formula, case, functional, remark, result
amorphous Si3N4 surface with 4.3 NH2 nm⁻² and 4.3 NH nm⁻², "reaction N-H* + Hf(NMe2)4 → N-Hf(NMe2)3* + HNMe2 (Hf(NMe2)4 = tetrakis(dimethylamido)hafnium) at a full inhibitor layer of acetic acid (bound by AcOH + NH2* → C2H3O2* + NH3; 4.3 per nm²), supercell area of 1.16 nm²", ωB97M-V//r²SCAN+rVV10, not checked against measurements; its edge-sharing tetrahedra may be unusually reactive; one patch of a glass that a learned potential made; the slab has a lower form, "transition-state energy (relative to the separated reactants) 0.26 eV; activation barrier (from the adsorbed state) 1.24 eV; shift of the transition-state energy by the inhibitor (inhibited less uninhibited surface, each at its best site) 1.25 eV; reaction energy (from the separated reactants to the adsorbed products) -0.37 eV; reaction energy (from the separated reactants to the separated products) -0.41 eV"
the gas-phase reaction AlH2(NHMe) → AlH2 + NHMe, -, a collision-limit estimate on ωB97M-V//PBE0-D3(BJ), not checked against measurements, log10 of an upper bound on the high-pressure rate constant in s⁻¹ (200 °C) -28.9; log10 of an upper bound on the high-pressure rate constant in s⁻¹ (300 °C) -20.6; log10 of an upper bound on the high-pressure rate constant in s⁻¹ (400 °C) -14.9
OH-terminated amorphous Al2O3 (7.2 OH nm⁻²), "reaction [C5H5N]* + Mo(CO)6 → [C5H5N]Mo(CO)5* + CO at a full inhibitor layer of pyridine (bound by pyridine → pyridine*; 0.9 per nm²), supercell area of 1.11 nm²", ωB97M-V//r²SCAN+rVV10, "not checked against measurements; a product has no bond to the surface, and might desorb; one patch of a glass that a learned potential made; other bonds change too; the slab has a lower form", reaction energy (from the separated reactants to the adsorbed products) 0.39 eV; reaction energy (from the separated reactants to the separated products) 0.68 eV
amorphous InGaZnO4 (a-InGaZnO4), "Zn atom (bonded to 5 O at 1.98 to 2.35 Å), melt-quench model no. 1, without defects", r2SCAN meta-GGA, such values missed their lab check; a learned potential made the glass, quadrupole coupling C_Q of ⁶⁷Zn 16.5 MHz; field-gradient asymmetry η 0.10
amorphous phase of In-Ga-Zn-O with 3:1:2 cation stoichiometry, "Zn atom (bonded to 5 O; to 4 O without the defect; 2.20 Å from the defect) at interstitial H (charge -1; as a hydroxyl; nearest metals Zn at 2.2 Å, In at 2.5 Å, In at 2.7 Å, Ga at 3.3 Å and Ga at 3.3 Å)", r2SCAN meta-GGA, "such values missed their lab check; a learned potential made the glass; the structure isn't a minimum in HSE06; it may ionize in a larger cell; metals trap two of the electrons, and in HSE06 such forms are almost never as stable as charge +1; includes a lasting rearrangement of the glass", quadrupole coupling C_Q of ⁶⁷Zn 15.3 MHz; field-gradient asymmetry η 0.42
amorphous phase of In-Ga-Zn-O with 1:2:1 cation stoichiometry, "O atom (bonded to 2 In and 2 Ga at 1.84 to 2.28 Å), melt-quench model no. 1, without defects", r2SCAN meta-GGA, such values missed their lab check; a learned potential made the glass, quadrupole coupling C_Q of ¹⁷O -1.85 MHz; field-gradient asymmetry η 0.86
gas-phase dissociative ionization e⁻ + SeH(NMe2) → SeH⁺ + NMe2 + 2 e⁻, -, CCSD(T)//ωB97X-D3(BJ), not checked against measurements, thermochemical threshold energy at 0 K 11.80 eV
gaseous Mo(EtCp)(CO), name: carbonyl(ethylcyclopentadienyl)molybdenum, B2GP-PLYP-D3(BJ)//ωB97X-D3(BJ), spin-contaminated, vertical ionization energy 6.53 eV
pair of neutral Mn and Cs atoms in vacuum, "lowest-energy state found, with respect to the isolated atoms", scalar-relativistic PBE0, not checked against measurements, interaction energy (1.3 Å apart) 47.72 eV; interaction energy (1.4 Å apart) 31.99 eV; interaction energy (1.5 Å apart) 21.71 eV; interaction energy (1.6 Å apart) 14.93 eV; interaction energy (1.8 Å apart) 7.562 eV; interaction energy (2 Å apart) 4.031 eV
"the aqueous conversion of [Al(C6H6O7)(H2O)3]⁺ (octahedral, singlet, ligand bound by 1 alcohol OH and 2 carboxyl O, protonated at carboxyl O and coordinated alcohol O) to [Al(C6H6O7)(H2O)4]⁺ (octahedral, singlet, ligand bound by 1 alcohol O and 1 carboxyl O, protonated at carboxyl O ×2)", "balanced by liquid water; ligand, in any protonation state: citrate", ωB97M-V/SMD//B3LYP-D4 with 12 explicit outer waters and a learned potential's vibrations, not checked against measurements; unsure by about 10 kJ/mol, standard Gibbs energy change at 25 °C 25.0 kJ/mol
reaction CH3C(O)OOH + SiH2(OH)(AsH2) → CH3COOH + SiH2(OH)(OAsH2) in aqueous solution, "undissociated solutes at 1 mol L⁻¹ in pure water, no explicit solvent molecules", PBE0-D3(BJ)/SMD//B3LYP-D4, checked against only a few measurements, Gibbs energy of reaction at 25 °C -367.6 kJ/mol
electron-impact cracking of GaFBr2 gas to GaFBr⁺ + Br + 2e⁻, -, B2GP-PLYP-D3(BJ)//ωB97X-D3(BJ), not checked against measurements, thermochemical threshold energy at 0 K 11.91 eV
substitutional La on the Hf site in the TiN(001)/m-HfO2(010)/TiN(001) metal–insulator–metal stack, "within the monoclinic HfO2 layer, d = 4.5 Å from the electrode's outermost plane, interface 1, 6 O neighbours, 9.4×10¹³ cm^-2", LAK, one site in one model; the defect moves or rebonds away from this site, charge state at the electrode's Fermi level -1 e; number of Bader electrons that the electrode gains from the defect -0.53; Bader charge of the La atom 2.23 e
reaction NH3 + Si2H6 → SiH3(NH2) + SiH4 in aqueous solution, "undissociated solutes at 1 mol L⁻¹ in pure water, no explicit solvent molecules", ωB97M-V/C-PCM//B3LYP-D4, checked against only a few measurements, Gibbs energy of reaction at 25 °C -42.9 kJ/mol
a free-standing (01-11) film of 6 cation layers cut from hexagonal (P-3m1) La2O3, "indexed on a 3.9 × 3.9 × 6.1 Å cell, 2×1 cell, with 5 H2O taken up on each face per 55 Å² cell", LDA on r²SCAN+rVV10 geometries, not checked against measurements; sensitive to the arrangement of H, magnitude of the difference between its faces' vacuum levels 0.00 eV
amorphous SiO2 with a surface OH concentration of 4.1 per nm², "reaction O-H* + SiH2(NEt2)2 → O-SiH2(NEt2)* + HNEt2 (first ligand exchange), surface supercell of 1.45 nm²", r²SCAN+rVV10, one patch of a glass that a learned potential made, zero-point correction to the activation barrier (from the adsorbed state) -0.06 eV; zero-point correction to the transition-state energy (relative to the separated reactants) -0.07 eV; zero-point correction to the adsorption energy before reaction -0.01 eV; zero-point correction to the reaction energy (from the separated reactants to the separated products) 0.02 eV